compound  symmetry  method  calculated excess of the least direct gap over the band gap in GLLB-SC [eV]
tetragonal zircon BVO  I4₁/amd, no. 141  GLLB-SC  0.00
Mg3TeO6  R-3  GLLB-SC  0.19
Ag₂Ga₂SeS₃  C2, no. 5  GLLB-SC  0.00
anatase TiO2  I41/amd  GLLB-SC  0.29
Mg₂CdTe₃  Cc, no. 9  GLLB-SC  0.00
Mg₂ZnS₃  Cc, no. 9  GLLB-SC  0.00
wurtzite-derived Mg₂SbN₃  -  GLLB-SC  0.00
K₃As₂Te₄  P2₁/c, no. 14  GLLB-SC  0.09
SbB₃O₆  C2, no. 5  GLLB-SC  0.45
wolframite-type scandium niobate  P2/c, no. 13  GLLB-SC  0.05